Computed values

We ran MS0 on BaSnF₆ (Fm3̄m, #225) ((111) in-plane biaxial strain of -1.6%) and found that its theoretical smallest direct gap is 6.634 eV.